{"formula": "loss of one H atom from adsorbed CH₃CCH₂ to the surface, forming CH₃CCH* and H*, on Al-terminated Al₃Ti(110)", "xc": "optB88-vdW//rev-vdW-DF2", "remark": "not checked against measurements", "ΔrE for separately adsorbed species [eV]": -0.17}
{"formula": "loss of one H atom from adsorbed CH₃CCH to the surface, forming CH₃CC* and H*, on Si-terminated CoSi₂(111)", "xc": "rev-vdW-DF2", "remark": "not checked against measurements", "ΔrE for separately adsorbed species [eV]": 0.81}
{"formula": "CHC(a) → C2(a) + H(a) on the Si-terminated (111) face of TiSi₂, Strukturbericht C54", "xc": "RPBE//rev-vdW-DF2", "remark": "not checked against measurements", "ΔrE for separately adsorbed species [eV]": 0.47}
{"formula": "reaction Ru(MeCp)2* + O* → Ru(cyclo[C(CH2)CHCHCHCH])(MeCp)* + OH* on Ru(0001)", "xc": "optB88-vdW//rev-vdW-DF2", "remark": "this method puts whole depositions too far uphill", "ΔrE for separately adsorbed species [eV]": -1.11}